Computed values

Within hybrid DFT (HSE06), PdCd$_7$Hg$_8$O$_{16}$ in P2$_1$/c is found to have a calculated energy band gap of 1.37 eV.